Calculated properties

formula  symmetry  theory  result
gold chloride AuCl2  P-1  r2SCAN+rVV10  n(Au 5d) per atom summed over filled states 9.3; VBM-referenced center of mass of the occupied Au 5d partial DOS -3.24 eV; n(Cl 3p) per atom summed over filled states 5.3; VBM-referenced center of mass of the occupied Cl 3p partial DOS -2.92 eV
C12H12BBrCdN8  P4/n  r2SCAN+rVV10  n(Cd 4d) per atom summed over filled states 10; VBM-referenced center of mass of the occupied Cd 4d partial DOS -6.28 eV; n(B 2p) per atom summed over filled states 1.5; VBM-referenced center of mass of the occupied B 2p partial DOS -6.71 eV; n(C 2p) per atom summed over filled states 2.7; VBM-referenced center of mass of the occupied C 2p partial DOS -4.83 eV
francium thorium fluoride Fr2ThF7  C2/c  DFT-r2SCAN  n(Th 6d) per atom summed over filled states 1.1; VBM-referenced center of mass of the occupied Th 6d partial DOS -2.25 eV; n(Th 5f) per atom summed over filled states 0.5; VBM-referenced center of mass of the occupied Th 5f partial DOS -1.32 eV; n(F 2p) per atom summed over filled states 5.5; VBM-referenced center of mass of the occupied F 2p partial DOS -1.28 eV
Li3BiO(OH)4·2H2O  P-1  r2SCAN+rVV10  n(H 1s) per atom summed over filled states 0.3; VBM-referenced center of mass of the occupied H 1s partial DOS -6.44 eV
CsK2TaO4  I-42m  DFT-r2SCAN  n(O 2p) per atom summed over filled states 5.0; VBM-referenced center of mass of the occupied O 2p partial DOS -1.05 eV
potassium platinum uranium sulfide KPtUS3  Cmcm  DFT-r2SCAN  n(K 3p) per atom summed over filled states 6.0; occupied K 3p band center relative to the Fermi level -14.27 eV; n(Pt 5d) per atom summed over filled states 8.7; occupied Pt 5d band center relative to the Fermi level -3.21 eV; n(U 6d) per atom summed over filled states 2.7; n(U 5f) per atom summed over filled states 2.9
Ti-Fe-Co-Zn compound TiFeCoZn  Pmmm  DFT-r2SCAN  n(Ti 3d) per atom summed over filled states 3.1; occupied Ti 3d band center relative to the Fermi level -2.08 eV; n(Fe 3d) per atom summed over filled states 6.8; occupied Fe 3d band center relative to the Fermi level -2.51 eV; n(Co 3d) per atom summed over filled states 7.9; occupied Co 3d band center relative to the Fermi level -2.22 eV
PdAgAu4  C2/m  DFT-r2SCAN  n(Pd 4d) per atom summed over filled states 9.5; occupied Pd 4d band center relative to the Fermi level -2.11 eV; n(Ag 4d) per atom summed over filled states 9.9; occupied Ag 4d band center relative to the Fermi level -4.44 eV; n(Au 5d) per atom summed over filled states 9.8; occupied Au 5d band center relative to the Fermi level -4.20 eV
silver rhodium bromide Ag6RhBr12  R-3  r2SCAN+rVV10  n(Ag 4d) per atom summed over filled states 9.8; occupied Ag 4d band center relative to the Fermi level -3.14 eV; n(Rh 4d) per atom summed over filled states 7.8; occupied Rh 4d band center relative to the Fermi level -2.57 eV; n(Br 4p) per atom summed over filled states 5.4; occupied Br 4p band center relative to the Fermi level -2.70 eV
barium yttrium palladium oxide Ba3YPd2O9  P-3m1  DFT-r2SCAN  n(Ba 5p) per atom summed over filled states 5.9; occupied Ba 5p band center relative to the Fermi level -10.58 eV; n(Y 4d) per atom summed over filled states 1.4; occupied Y 4d band center relative to the Fermi level -2.91 eV; n(Pd 4d) per atom summed over filled states 7.7; occupied Pd 4d band center relative to the Fermi level -4.15 eV
Ta-Rh compound Ta3Rh7  C2/m  DFT-r2SCAN  n(Ta 5d) per atom summed over filled states 3.7; occupied Ta 5d band center relative to the Fermi level -3.33 eV; n(Rh 4d) per atom summed over filled states 8.2; occupied Rh 4d band center relative to the Fermi level -3.10 eV
rubidium uranium iridium oxide RbUIrO6  Imma  DFT-r2SCAN  n(Ir 5d) per atom summed over filled states 6.2; VBM-referenced center of mass of the occupied Ir 5d partial DOS -4.59 eV; n(O 2p) per atom summed over filled states 4.7; VBM-referenced center of mass of the occupied O 2p partial DOS -3.46 eV
C11H12N4O  C2/c  r2SCAN+rVV10  n(C 2p) per atom summed over filled states 2.7; VBM-referenced center of mass of the occupied C 2p partial DOS -4.62 eV; n(H 1s) per atom summed over filled states 0.6; VBM-referenced center of mass of the occupied H 1s partial DOS -5.93 eV; n(O 2p) per atom summed over filled states 4.8; VBM-referenced center of mass of the occupied O 2p partial DOS -2.01 eV
Au-In-Ga compound Au7In2Ga2  C2/m  DFT-r2SCAN  n(Ga 4s) per atom summed over filled states 1.4; occupied Ga 4s band center relative to the Fermi level -6.44 eV; n(Ga 4p) per atom summed over filled states 2.2; occupied Ga 4p band center relative to the Fermi level -3.84 eV
SeICl  P1  r2SCAN+rVV10  n(Se 4p) per atom summed over filled states 3.8; n(I 5p) per atom summed over filled states 4.9; VBM-referenced center of mass of the occupied I 5p partial DOS -2.09 eV; n(Cl 3p) per atom summed over filled states 5.3; VBM-referenced center of mass of the occupied Cl 3p partial DOS -2.84 eV
Li3Ga(BO3)2  P-1  DFT-r2SCAN  n(O 2p) per atom summed over filled states 5.0; VBM-referenced center of mass of the occupied O 2p partial DOS -2.60 eV
barium zinc gallium silicide Ba2ZnGa4Si3  P-4m2  DFT-r2SCAN  n(Ba 5p) per atom summed over filled states 5.9; occupied Ba 5p band center relative to the Fermi level -13.87 eV; n(Zn 3d) per atom summed over filled states 10; occupied Zn 3d band center relative to the Fermi level -7.50 eV; n(Ga 4s) per atom summed over filled states 1.3; occupied Ga 4s band center relative to the Fermi level -6.56 eV
MnSn3Br6Cl2  C2/m  r2SCAN+U+rVV10  n(Mn 3d) per atom summed over filled states 5.2; VBM-referenced center of mass of the occupied Mn 3d partial DOS -3.98 eV; n(Sn 5s) per atom summed over filled states 2.0; VBM-referenced center of mass of the occupied Sn 5s partial DOS -5.16 eV; n(Sn 5p) per atom summed over filled states 1.4; n(Br 4p) per atom summed over filled states 5.4
barium gallium antimonide Ba3GaSb  C2/m  r2SCAN+rVV10  n(Ba 5p) per atom summed over filled states 6.0; occupied Ba 5p band center relative to the Fermi level -14.33 eV; n(Ga 4s) per atom summed over filled states 1.5; occupied Ga 4s band center relative to the Fermi level -5.58 eV; n(Ga 4p) per atom summed over filled states 2.9; n(Sb 5s) per atom summed over filled states 1.8
rhodium zinc germanide Rh6Zn5Ge  Cmmm  DFT-r2SCAN  n(Ge 4p) per atom summed over filled states 2.9; occupied Ge 4p band center relative to the Fermi level -4.47 eV
rubidium platinum iodide Rb2PtI4  I4/mmm  r2SCAN+rVV10  n(Rb 4p) per atom summed over filled states 6.0; VBM-referenced center of mass of the occupied Rb 4p partial DOS -10.20 eV; n(Pt 5d) per atom summed over filled states 9.0; VBM-referenced center of mass of the occupied Pt 5d partial DOS -1.65 eV; n(I 5p) per atom summed over filled states 5.4; VBM-referenced center of mass of the occupied I 5p partial DOS -1.79 eV
Ca3GeN3  R-3  DFT-r2SCAN  n(Ge 4s) per atom summed over filled states 1.1; VBM-referenced center of mass of the occupied Ge 4s partial DOS -9.98 eV; n(Ge 4p) per atom summed over filled states 1.6; VBM-referenced center of mass of the occupied Ge 4p partial DOS -3.81 eV; n(N 2p) per atom summed over filled states 4.7; VBM-referenced center of mass of the occupied N 2p partial DOS -2.19 eV
Sr2NiRh4Sn3  P-4m2  DFT-r2SCAN  n(Sn 5p) per atom summed over filled states 2.8; occupied Sn 5p band center relative to the Fermi level -3.02 eV
Sc-Co-Pd-Ga compound ScCoPdGa  F-43m  DFT-r2SCAN  n(Sc 3d) per atom summed over filled states 1.9; occupied Sc 3d band center relative to the Fermi level -2.42 eV; n(Co 3d) per atom summed over filled states 7.8; occupied Co 3d band center relative to the Fermi level -2.06 eV; n(Pd 4d) per atom summed over filled states 9.2; occupied Pd 4d band center relative to the Fermi level -3.87 eV
radium manganese hydride RaMnH9  P63/mmc  DFT-r2SCAN  n(Mn 3d) per atom summed over filled states 6.2; VBM-referenced center of mass of the occupied Mn 3d partial DOS -0.96 eV; n(H 1s) per atom summed over filled states 1.2; VBM-referenced center of mass of the occupied H 1s partial DOS -2.00 eV
Tm-Mg-Ga compound TmMgGa  P-62m  DFT-r2SCAN  n(Tm 5d) per atom summed over filled states 2.2; occupied Tm 5d band center relative to the Fermi level -2.11 eV; n(Ga 4s) per atom summed over filled states 1.3; occupied Ga 4s band center relative to the Fermi level -6.65 eV; n(Ga 4p) per atom summed over filled states 3.1; occupied Ga 4p band center relative to the Fermi level -2.13 eV
La-Au-Al compound La3Au4Al2  C2/m  DFT-r2SCAN  n(Al 3p) per atom summed over filled states 2.3; occupied Al 3p band center relative to the Fermi level -2.60 eV
La-Pd-Tl compound LaPdTl  P-62m  DFT-r2SCAN  n(Tl 6s) per atom summed over filled states 1.3; occupied Tl 6s band center relative to the Fermi level -6.73 eV; n(Tl 6p) per atom summed over filled states 1.9; occupied Tl 6p band center relative to the Fermi level -1.93 eV
Sc4Se3S2  C2/m  DFT-r2SCAN  n(Sc 3d) per atom summed over filled states 1.8; n(Se 4p) per atom summed over filled states 4.8; occupied Se 4p band center relative to the Fermi level -4.69 eV; n(S 3p) per atom summed over filled states 4.8; occupied S 3p band center relative to the Fermi level -4.39 eV
Sc5Ga2Bi  I4/mcm  DFT-r2SCAN  n(Bi 6s) per atom summed over filled states 1.6; occupied Bi 6s band center relative to the Fermi level -11.72 eV; n(Bi 6p) per atom summed over filled states 4.0; occupied Bi 6p band center relative to the Fermi level -3.34 eV
rubidium lead neptunium oxide Rb4PbNp3O12  Im-3m  r2SCAN+U  n(Np 6d) per atom summed over filled states 1.7; VBM-referenced center of mass of the occupied Np 6d partial DOS -3.25 eV; n(Np 5f) per atom summed over filled states 3.6; VBM-referenced center of mass of the occupied Np 5f partial DOS -1.63 eV; n(O 2p) per atom summed over filled states 4.6; VBM-referenced center of mass of the occupied O 2p partial DOS -2.26 eV
Mg-Ni-Pd compound Mg6NiPd5  Cmmm  DFT-r2SCAN  n(Ni 3d) per atom summed over filled states 9.1; occupied Ni 3d band center relative to the Fermi level -1.49 eV; n(Pd 4d) per atom summed over filled states 9.6; occupied Pd 4d band center relative to the Fermi level -3.37 eV